First-principles data

polar orthorhombic (Pca21) ZrO₂ with N on 3.12% of the anion sites and compensating vacancies on 1.56% of the O sites, (001) film at -2% biaxial strain, Zr32O61N2 cell, single domain, axis 1 the long one and 3 along the polarization as counted from fluorite by r²SCAN+rVV10 (remark: not checked against measurements; functionals disagree widely) => piezoelectric modulus e33 -0.61 C/m²
AlN (space group P6₃mc), substitutional Be on the Al site at the (11-20) prismatic stacking fault, with a shift of 1/2[1-101], charge -1 by r²SCAN => net atomic charge of Be from Bader analysis, site nearest the fault plane 1.73 e, nearest-neighbour distance of Be at the site closest to the fault plane 1.788 angstrom, Q_Bader(Be), far from the fault 1.73 e, Be nearest-neighbour distance far from the fault plane 1.825 angstrom
Si(001)-(2×1):Cl at an in-plane strain of +1.5%, reaction H(g) + Cl* → HCl(g) (abstraction by a radical) at a surface Si atom, 2.44 nm² cell by transition-state theory on HSE06-D3(BJ)//r²SCAN+rVV10 with a CCSD(T) cluster correction (remark: r2SCAN+rVV10 missed its lab check on barriers) => log10 of the reaction rate per free site in s⁻¹ from the gas at 1 Torr and 400 °C 2.2, log10 of the reaction rate per free site in s⁻¹ from the gas at 1 Torr and 600 °C 3.1, log10 of the reaction rate per free site in s⁻¹ from the gas at 1 Torr and 800 °C 3.7, log10 of the reaction rate per free site in s⁻¹ from the gas at 1 Torr and 1000 °C 4.1
titanium in the core of the Σ = 19 (116)[1-10] symmetric tilt CSL boundary in bcc molybdenum, substituting for Mo, 3.27 solute atoms per nm² by LAK + Landauer transport (remark: the same calculation in r2SCAN missed its lab check on pure metals' clean boundaries; may not be converged) => increase in resistance-area product over the clean boundary -0.13 fΩ m², area-specific resistance 0.767 fΩ m², mean electron reflectivity 47.8 %, ballistic Landauer conductance per unit area 0.6234 ×10¹⁵ S/m²
zincblende GeSi, ruthenium replacing germanium (Ru_Ge), ordered model, neutral by HSE (remark: from a small supercell, whose images affect the defect strongly) => separation between the ruthenium atom and each of its 4 nearest silicon atoms 2.32 angstrom, Ru–Si stretching force constant for the 4 nearest Si neighbors 9.9 eV/Å²
gaseous MoCl4(NEt2), name: tetrachloro(diethylamido)molybdenum by ωB97M-V//ωB97X-D3(BJ) (remark: the ion is at best metastable) => change in cation energy upon geometry optimization from the neutral structure -0.11 eV
O-site vacancy in 1:1 In:Ga amorphous oxide (cation atomic ratio), 180-atom sample no. 8, Fermi level at the conduction band minimum, against ½O2 by r²SCAN (remark: a learned potential made the glass; not checked against measurements) => E_form (q = 0, most stable site) 2.79 eV
fragmentation of an isolated Ru(CO)₂(NH₃) molecule into Ru(CO)(NH₃)⁻ and CO upon electron attachment by r²SCAN-D4//ωB97X-D3(BJ) (remark: not checked against measurements) => reaction threshold energy from thermochemistry at 0 K 1.41 eV
C(CH)CCHCHCH ring adsorbed on Pt(111) by RPBE//rev-vdW-DF2 (remark: the same calculation in rev-vdW-DF2 missed its lab check) => formation energy w.r.t. CH₄(g) + H₂(g) 8.65 eV
two-atom system of uncharged N and Au in free space, lowest electronic state found, spin-unrestricted by scalar-relativistic Hartree-Fock (remark: unlike r2SCAN's) => net number of unpaired spins at a separation of 0.4 Å 2
wurtzite Al₀.₆₇Sc₀.₃₃N alloyed with B at 2.08% of the cation sites, stress-free, one quasi-random Al31Sc16BN48 cell, single domain by HSE (remark: the same calculation in r2SCAN+rVV10 missed its lab check) => piezoelectric strain coefficient d33 24.6 pm/V, piezoelectric strain coefficient d31 -8.8 pm/V, piezoelectric strain coefficient d15 -2.2 pm/V, effective piezoelectric coefficient d33,f of a clamped film along c 13.14 pm/V
amorphous HfO₂ surface with an OH density of 6.7 nm⁻², bis(ethylcyclopentadienyl)ruthenium adsorbed on a full inhibitor layer of trimethoxy(propyl)silane (bound by Si(nPr)(OMe)3 + H* → SiC5H13O2* + CH4O; 2.5 per nm²), less one molecule per cell,, 1.19 nm² cell by r²SCAN+rVV10 (remark: not checked against measurements; one patch of a glass that a learned potential made) => adsorption energy of the intact molecule, negative when bound -1.02 eV
rhombohedral YOF, phosphorus replacing fluorine (P_F), in the growth that favours it most, with chemical potentials relative to the elements of -0.05 eV for P and -4.93 eV for F by r²SCAN with HSE06 band edges (remark: an unsure finite-size correction; not checked against measurements) => energy of formation for net charge +6 with the electron chemical potential at the VBM -12.44 eV, energy of formation for net charge +4 with the electron chemical potential at the VBM -7.98 eV, energy of formation for net charge +3 with the electron chemical potential at the VBM -4.55 eV
BHOC(CH₃)(CHC(CH₃)(O)) adsorbate on Ir(111) by RPBE//rev-vdW-DF2 (remark: the same calculation in rev-vdW-DF2 missed its lab check; some starts fell apart, so it may be short-lived) => ΔE_form (ref. BH₃(g), H₂O(g), CH₄(g), H₂(g)) 4.80 eV
bare rutile SnO2(110), ordered monolayer of the thiol C4H10S (R-SH → RS* + H*, R = butyl, H* on a surface anion) by r²SCAN+rVV10 on rev-vdW-DF2 geometries (remark: this kind of calculation missed its lab check; sensitive to the slab's thickness; at one density or more, the slab's gap closes, so charge may pass between its sides) => most stable coverage by energy per molecule (among 2.33, 3.11 and 4.66) 2.33 molecules/nm²
amorphous In-Ga-Zn oxide (In:Ga:Zn = 2:2:1), Ga atom (bonded to 4 O; 2.78 Å from the defect) at interstitial H (charge -1; as H on metal; nearest metals In at 1.8 Å, In at 2.0 Å, Ga at 2.8 Å, In at 3.1 Å and Zn at 3.2 Å) by LAK on r²SCAN geometries (remark: such values missed their lab check; a learned potential made the glass; usually not the lowest form at this charge; the sign means little, as η is near 1) => ⁷¹Ga C_Q 8.5 MHz
InGaZnO₄ (space group P2/m), nitrogen replacing oxygen neighboring nitrogen replacing oxygen (N_O–N_O), Ga and Zn ordered in rows, charge +1, Ci but nearly C2h symmetry, atom: the other of the defect's two N, with 1 N, 1 Ga and 2 Zn as neighbours by r²SCAN (remark: the defect has a further local mode, which wasn't calculated) => Einstein wavenumber ν̃_E in the stiffest direction with the remaining atoms held fixed 788 1/cm, ν̃_E (intermediate-stiffness axis, all other atoms fixed) 636 1/cm, Einstein wavenumber along the softest principal axis (all other atoms fixed) 352 1/cm
loss of one H atom from adsorbed CH₃C(CH)OH to the surface, forming CH₃C(CH)O* and H*, on Si-terminated NiSi₂(111) by harmonic transition-state theory on optB88-vdW//rev-vdW-DF2 (remark: the same calculation in rev-vdW-DF2 missed its lab check on barriers) => log10 k_fwd (s⁻¹) at 200 °C 6.1, log10 k_fwd (s⁻¹) at 300 °C 7.1, log10 k_fwd (s⁻¹) at 400 °C 7.9, log10 of the reverse rate coefficient in s⁻¹ per surface site at 300 °C, for unit coverages of the reacting species 0.2
gaseous MoCpMe, name: (cyclopentadienyl)(methyl)molybdenum by ωB97M-V without VV10//ωB97X-D3(BJ) (remark: not checked against measurements) => rotationally averaged electronic polarisability in the static limit 16.2 Å3
Al substituting for Ru at the Σ5 (210)[001] symmetric tilt grain boundary in CsCl-type RuAl, 2.51 solute atoms per nm² by r²SCAN + Landauer transport (remark: this method missed its lab check on pure metals' clean boundaries; may not be converged) => increase in resistance-area product over the clean boundary 0.63 fΩ m², area-specific resistance 2.44 fΩ m², mean electron reflectivity 76.5 %, ballistic Landauer conductance per unit area 0.3141 ×10¹⁵ S/m²
AlH(N(CH₃)₂)* → AlH* + N(CH₃)₂* on Al/Co-terminated CoAl(110) by harmonic transition-state theory on optB88-vdW//rev-vdW-DF2 (remark: the same calculation in rev-vdW-DF2 missed its lab check on barriers) => log10 k_fwd (s⁻¹) at 200 °C -1.5, log10 k_fwd (s⁻¹) at 300 °C 0.7, log10 k_fwd (s⁻¹) at 400 °C 2.3, log10 of the reverse rate coefficient in s⁻¹ per surface site at 300 °C, for unit coverages of the reacting species 8.5
CH₃N(a) → CH₃(a) + N(a) on the Si-terminated (111) face of TiSi₂, Strukturbericht C54 by r²SCAN+rVV10//rev-vdW-DF2 (remark: the same calculation in rev-vdW-DF2 missed its lab check) => activation energy (E_a) relative to the adsorbed reactant state 1.64 eV
electron-induced cleavage of a free As(CF₃)₂ molecule into neutral As(CF₃), the CF₃⁺ fragment ion and 2 outgoing electrons by PBE0-D3(BJ)//ωB97X-D3(BJ) (remark: not checked against measurements) => reaction threshold energy from thermochemistry at 0 K 11.46 eV
a-In-Zn-O (cation ratio In:Zn = 2:1), O atom (bonded to 2 In and 2 Zn; 3.98 Å from the defect) at an O vacancy holding two H (charge +2; as one H on metal and a hydroxyl; the missing O was bonded to 4 In; nearest metals In at 2.1 Å, In at 2.2 Å, In at 2.7 Å, In at 3.1 Å and In at 3.5 Å) by r²SCAN (remark: such values missed their lab check; a learned potential made the glass) => ¹⁷O quadrupole coupling constant (C_Q) -3.34 MHz, asymmetry parameter η of the electric field gradient tensor 0.09
amorphous Ta₂O₅ surface with an OH density of 4.7 nm⁻², reaction [C5H7O2]* + HfCl4 → Cl* + [C5H7O2]HfCl3* at a full inhibitor layer of acetylacetone (enol) (bound by Hacac + OH* → C5H7O2* + H2O; 3.1 per nm²), less one molecule per cell,, 1.27 nm² cell, gas at 10 Pa by transition-state theory on rev-vdW-DF2//r²SCAN+rVV10 (remark: not checked against measurements; a higher saddle may lie on the way; from a constrained structure, not a true saddle; one patch of a glass that a learned potential made; the product can fall back, so it assumes a further step that takes 1 s; the slab has a lower form; with estimated vibrations) => log10 of the net rate per site in s⁻¹ at 150 °C, ignoring competing reactions -19.4, log10 of the net rate per site in s⁻¹ at 250 °C, ignoring competing reactions -15.7, log10 of the net rate per site in s⁻¹ at 350 °C, ignoring competing reactions -13.2
isolated slab with 2 metal-atom layers built from bulk P21/c ZrO₂ in the (111) orientation, with 4 × (O replaced by 2 F) on each face per 49 Å² cell by r²SCAN+rVV10 (remark: not checked against measurements) => average bond length d_avg in cation layer 1 from the surface (mean of both sides of the slab) 2.091 angstrom
elementary step NHN* + * → NH* + N* on Cu(111) by optB88-vdW//rev-vdW-DF2 (remark: the same calculation in rev-vdW-DF2 missed its lab check) => activation energy (E_a) relative to the adsorbed reactant state 1.24 eV
amorphous indium gallium zinc oxide with an atomic ratio of In:Ga:Zn = 2:1:3, Zn atom (neighbours O at 1.96, 1.99, 2.01 and 2.04 Å; nearest metal Zn at 2.80 Å; 2.01 Å from the defect) at an O vacancy (charge +1; the missing O was bonded to 2 In and 2 Zn; nearest metals Zn at 2.0 Å, In at 2.0 Å, In at 2.4 Å, Zn at 2.8 Å and In at 3.4 Å) by HSE06 on r²SCAN geometries (remark: not checked against measurements; a learned potential made the glass; it may ionize in a larger cell; the isotropic part lacks core polarization; this form is never the stable one in HSE06) => ⁶⁷Zn isotropic hyperfine parameter A_iso 17.9 MHz, principal ⁶⁷Zn hyperfine coupling constant of smallest magnitude 16.0 MHz, ⁶⁷Zn HFC tensor principal value of intermediate magnitude 17.3 MHz, largest-magnitude principal component of the zinc-67 hyperfine interaction 20.5 MHz
aqueous-phase In–O bond scission in the In₂O₃ cluster model In(OH)₂(H₂O)-OIn(OH)₂(H₂O) by HO₂⁻ without O–O cleavage in the anion, 3 further explicit waters, etchant at 1 mol/L, a path on which the metal first binds the new group by ωB97M-V/SMD//B3LYP-D4 (remark: this method missed its lab check; includes the metal's uptake of water; the metal may hold too few waters; forms with a further bridge, which can be much lower, were left out) => electronic complexation energy (reactant complex minus separated reactants) -132.8 kJ/mol, electronic energy of INT1 (scissile bond intact, new group other than water bound to the metal) relative to the isolated reactants -138.7 kJ/mol, electronic energy of the second transition state (2 hydrogen transfers) with respect to the isolated reactants -116.6 kJ/mol, electronic energy, with respect to the isolated reactants, of the second intermediate with the bond unbroken and a new group other than H2O bound to the metal centre -149.0 kJ/mol, electronic energy of the indium–oxygen bond cleavage transition state (TS3) referenced to the infinitely separated reactants -109.2 kJ/mol, electronic energy change from the isolated reactants to the product complex -115.3 kJ/mol
cubic BAs (space group F-43m), oxygen at an interstitial site (Oᵢ), neutral, 1e20 defects/cm³ by HSE06 (partly with r²SCAN force constants) + T-matrix and Boltzmann transport (remark: the same calculation in r2SCAN missed its lab check; from a small supercell, whose images affect the defect strongly; rough, as an atom is too loosely held to be harmonic) => lattice thermal conductivity κ_L at room temperature with the defect modeled as a massless force-constant perturbation 223 W/(m K)
SiO2 on Si0.75Ge0.25(001) strained to Si, Si dangling bond (backed by two Si and one Ge, a centre of the Pb family) near the interface, 0.9 Å into the Si0.75Ge0.25 from interface 1, total charge 0, reaction: Si• + NH3 → Si-NH2 + H by LC-ωPBE (remark: one path at one site in one model; the bonds that change differ from those named; the released atom ends up bonded, not free; may include a change elsewhere in the stack; the products have a lower arrangement; not checked against measurements) => relative energy of the final state (zero: separated neutral dangling bond and NH₃ gas molecule) 0.15 eV
Y,Ce-codoped polar orthorhombic (Pca2_1) ZrO₂ with Y on 6.25% and Ce on 3.12% of the cation sites and compensating vacancies on 1.56% of the O sites, stress-free, one quasi-random Zr29Y2CeO63 cell, single domain, axis 1 the long one and 3 along the polarization as counted from fluorite by HSE (remark: not checked against measurements) => piezoelectric modulus e33 -1.16 C/m², piezoelectric modulus e31 -1.49 C/m², piezoelectric modulus e32 -1.61 C/m², piezoelectric modulus e15 -0.19 C/m², piezoelectric modulus e24 0.65 C/m²